{"formula": "platinum dialuminide (PtAl2)", "sg": "Fm-3m", "case": "Li diffusing by the vacancy mechanism, on Al's site, paired with a vacancy of Al", "xc": "PBEsol on r2SCAN geometries", "remark": "the same calculation in r2SCAN missed its lab check", "Ea for diffusion at constant cv [eV]": 0.91}
{"formula": "molybdenum mononitride (MoN)", "sg": "Pnma", "case": "Sn diffusing by the vacancy mechanism, on Mo's site, paired with a vacancy of Mo, axes b < c < a", "xc": "optB86b-vdW on r2SCAN geometries", "remark": "the same calculation in r2SCAN missed its lab check; the perfect host can distort, which makes this less sure; a structure wasn't relaxed in its final electronic state", "Ea for diffusion at constant cv [eV]": 2.01}
{"formula": "RuTi", "sg": "Pm-3m", "case": "Y migration by the vacancy mechanism, on Ti's site, paired with a vacancy of Ti", "xc": "PBEsol on r2SCAN geometries", "remark": "the same calculation in r2SCAN missed its lab check; an upper bound", "Ea for diffusion at constant cv [eV]": 2.47}
{"formula": "tantalum diboride (TaB2)", "sg": "P6/mmm", "case": "Pt diffusing by the vacancy mechanism, on Ta's site, paired with a vacancy of Ta", "xc": "RPBE on r2SCAN geometries", "remark": "the same calculation in r2SCAN missed its lab check", "Ea for diffusion at constant cv [eV]": 4.39}
{"formula": "dinickel silicide (Ni2Si)", "sg": "Pnma", "case": "Fe diffusing by the vacancy mechanism, on Ni's site, paired with a vacancy of Ni, axes b < a < c", "xc": "optB86b-vdW on r2SCAN geometries", "remark": "the same calculation in r2SCAN missed its lab check", "Ea for diffusion at constant cv [eV]": 1.24}
{"formula": "nickel monoaluminide (NiAl)", "sg": "Pm-3m", "case": "Be diffusing by the vacancy mechanism, on Al's site, paired with a vacancy of Al", "xc": "PBEsol on r2SCAN geometries", "remark": "the same calculation in r2SCAN missed its lab check; an upper bound", "Ea for diffusion at constant cv [eV]": 2.02}
{"formula": "zirconium disilicide (ZrSi2)", "sg": "Cmcm", "case": "Rh diffusing by the vacancy mechanism, on Si's site, paired with a vacancy of Si, axes c < a < b", "xc": "PBEsol on r2SCAN geometries", "remark": "the same calculation in r2SCAN missed its lab check", "Ea for diffusion at constant cv [eV]": 1.72}
{"formula": "Pd2Si", "sg": "P-62m", "case": "W migration by the vacancy mechanism, on Pd's site, paired with a vacancy of Pd", "xc": "RPBE on r2SCAN geometries", "remark": "the same calculation in r2SCAN missed its lab check", "Ea for diffusion at constant cv [eV]": 1.29}
{"formula": "ruthenium monosilicide (RuSi)", "sg": "Pm-3m", "case": "Sn diffusing by the vacancy mechanism, on Si's site, paired with a vacancy of Si", "xc": "optB86b-vdW on r2SCAN geometries", "remark": "the same calculation in r2SCAN missed its lab check", "Ea for diffusion at constant cv [eV]": 2.04}
{"formula": "tungsten disilicide (WSi2)", "sg": "I4/mmm", "case": "Os diffusing by the vacancy mechanism, on W's site, paired with a vacancy of W", "xc": "optB86b-vdW on r2SCAN geometries", "remark": "the same calculation in r2SCAN missed its lab check; may not be converged with the cell's size; an upper bound", "Ea for diffusion at constant cv [eV]": 6.24}
{"formula": "niobium disilicide (NbSi2)", "sg": "P6222", "case": "Y diffusing by the vacancy mechanism, on Nb's site, paired with a vacancy of Nb", "xc": "PBEsol on r2SCAN geometries", "remark": "the same calculation in r2SCAN missed its lab check; an upper bound", "Ea for diffusion at constant cv [eV]": 4.56}
{"formula": "Ru2Al3", "sg": "I4/mmm", "case": "Au diffusing by the vacancy mechanism, on Ru's site, paired with a vacancy of Ru", "xc": "PBEsol on r2SCAN geometries", "remark": "the same calculation in r2SCAN missed its lab check; an upper bound", "Ea for diffusion at constant cv [eV]": 3.15}
{"formula": "ZrB2", "sg": "P6/mmm", "case": "Cd migration by the vacancy mechanism, on Zr's site, paired with a vacancy of Zr", "xc": "optB86b-vdW on r2SCAN geometries", "remark": "the same calculation in r2SCAN missed its lab check; may not be converged with the cell's size", "Ea for diffusion at constant cv [eV]": 5.04}
{"formula": "Mo3Si", "sg": "Pm-3n", "case": "Ru migration by the vacancy mechanism, on Mo's site, paired with a vacancy of Mo", "xc": "RPBE on r2SCAN geometries", "remark": "the same calculation in r2SCAN missed its lab check; an upper bound", "Ea for diffusion at constant cv [eV]": 2.35}
{"formula": "Ni2Al3", "sg": "P-3m1", "case": "Hf migration by the vacancy mechanism, on Al's site, paired with a vacancy of Al", "xc": "RPBE on r2SCAN geometries", "remark": "the same calculation in r2SCAN missed its lab check; an upper bound", "Ea for diffusion at constant cv [eV]": 0.50}
{"formula": "HfN", "sg": "Fm-3m", "case": "Nb migration by the vacancy mechanism, on Hf's site, paired with a vacancy of Hf", "xc": "RPBE on r2SCAN geometries", "remark": "the same calculation in r2SCAN missed its lab check", "Ea for diffusion at constant cv [eV]": 4.26}
{"formula": "OsAl", "sg": "Pm-3m", "case": "Ru migration by the vacancy mechanism, on Al's site, paired with a vacancy of Al", "xc": "RPBE on r2SCAN geometries", "remark": "the same calculation in r2SCAN missed its lab check; an upper bound", "Ea for diffusion at constant cv [eV]": 3.42}
{"formula": "TiC", "sg": "Fm-3m", "case": "Hf migration by the vacancy mechanism, on Ti's site, paired with a vacancy of Ti", "xc": "RPBE on r2SCAN geometries", "remark": "the same calculation in r2SCAN missed its lab check; a lower path may be missing", "Ea for diffusion at constant cv [eV]": 5.70}
{"formula": "ScAl", "sg": "Pm-3m", "case": "Cr migration by the vacancy mechanism, on Sc's site, paired with a vacancy of Sc", "xc": "r2SCAN", "remark": "this method missed its lab check; the whole cell distorts, so it may depend on the cell's size; an upper bound", "Ea for diffusion at constant cv [eV]": 1.56}
{"formula": "Ti2AlC", "sg": "P63/mmc", "case": "La migration by the vacancy mechanism, on Al's site, paired with a vacancy of Al", "xc": "optB86b-vdW on r2SCAN geometries", "remark": "the same calculation in r2SCAN missed its lab check", "Ea for diffusion at constant cv [eV]": 0.31}
{"formula": "titanium monosilicide (TiSi)", "sg": "Pnma", "case": "Y diffusing by the vacancy mechanism, on Ti's site, paired with a vacancy of Ti, axes b < c < a", "xc": "optB86b-vdW on r2SCAN geometries", "remark": "the same calculation in r2SCAN missed its lab check", "Ea for diffusion at constant cv [eV]": 3.16}
{"formula": "ditungsten carbide (W2C)", "sg": "P-31m", "case": "Mn diffusing by the vacancy mechanism, on W's site, paired with a vacancy of W", "xc": "r2SCAN", "remark": "this method missed its lab check; a lower path may be missing", "Ea for diffusion at constant cv [eV]": 2.69}
{"formula": "iridium oxide (IrO2)", "sg": "P42/mnm", "case": "Zr diffusing by the vacancy mechanism, on Ir's site, paired with a vacancy of Ir", "xc": "optB86b-vdW on r2SCAN geometries", "remark": "the same calculation in r2SCAN missed its lab check; a structure wasn't relaxed in its final electronic state", "Ea for diffusion at constant cv [eV]": 4.49}
{"formula": "TiTaN2", "sg": "I41/amd", "case": "diffusion of the Rh(N)-Va(N) complex, an ordered alloy", "xc": "optB86b-vdW on r2SCAN geometries", "remark": "the same calculation in r2SCAN missed its lab check", "Ea for diffusion at constant cv [eV]": 2.13}